Formula & Space group & System & Method & Remark & Result & measured \\
\hline
Bi₃SbSe₂Te₄ & R3m & - & r2SCAN+D3(BJ) & - & average volume per atom 32.2 Å³ per atom & - \\
LiSeSbS & Pm & - & HSE06 hybrid DFT & - & Voigt–Reuss–Hill shear modulus 17.44 GPa; polycrystalline Young's modulus (Hill) 42.31 GPa; Hill-averaged Poisson ratio 0.213; v_L (polycrystal) 3.365 km/s; isotropic aggregate V_S 2.032 km/s; Debye temperature Θ_D from the average sound velocity 233.3 K & - \\
Ag₂Ga₂S₃Te & C2 & - & PBEsol+D3(BJ) & - & calculated bandgap energy 0.75 eV & - \\
In3AlN3Sb & Cm & - & rev-vdW-DF2 & doubtful: it includes the strain energy of another functional's geometry & formation energy -0.05 eV atom⁻¹ & - \\
CuIr₃ & Cmmm & - & DFT (PBEsol) & without LO-TO splitting & highest-frequency Γ mode without LO–TO splitting 220 1/cm & - \\
ScZn2Ge & P4/mmm & - & HSE06 hybrid DFT & - & calculated bandgap energy 0.00 eV & - \\
Ga2AlN2As & P3m1 & - & DFT (PBEsol) & - & lowest ω_opt(Γ) (< 0 if imaginary) 39.25 1/cm & - \\
MoRhCu₄ & F4̄3m & - & r2SCAN meta-GGA & - & average volume per atom 12.3 Å³ per atom & - \\
Ti₂RuAgAl₂ & P6̄m2 & - & DFT (PBEsol) & - & elastic stiffness c33 207.6 GPa; elastic stiffness c44 28.66 GPa; directionally averaged bare plasma frequency 3.659 eV; intraband plasma frequency ω_p (E ∥ ab) 3.418 eV; free-carrier plasma energy in the c direction 4.099 eV; ρ × λ (directional average) 13.91 10⁻¹⁶ Ω m² & - \\
RbKSb₂S₄ & C2 & - & SG4 & - & formation energy -0.68 eV atom⁻¹ & - \\
rhombohedral Al₄C₃ & - & -1.5% [11̄00] uniaxial strain & r2SCAN meta-GGA & - & average transverse strain 0.327 % & - \\
Ti₃W₅ & C2 & - & SevenNet-l3i5 (machine-learned potential) & - & formation energy -0.15 eV atom⁻¹ & - \\
MoAs & P6̄m2 & in the MoP lattice & DFT-LDA & without LO-TO splitting & highest-frequency Γ mode without LO–TO splitting 381 1/cm & - \\
C15 Be₂Cu & - & - & DFT (PBEsol) & - & average volume per atom 8.7 Å³ per atom & - \\
zinc-blende MgSe & - & under biaxial strain of -1.2% in the (111) plane & DFT (PBEsol) & - & calculated min. direct gap 2.527 eV & unstrained MgSe (zinc blende, F-43m): band gap = 4.05 eV (300 K) \\
Ag₃Rh & P6₃/mmc & - & HSE06 hybrid DFT & - & calculated bandgap energy 0.00 eV & - \\